## Mg at the Σ5 (310)[001] symmetric tilt grain boundary in bcc Mo, substituting for Mo, 3.19 solute atoms per nm²
DFT (r2SCAN) results
shortest Mg-Mo distance: 2.71 Å
Bader charge of the Mg solute: 1.54 e
expansion normal to the boundary, relative to the clean one: 0.07 Å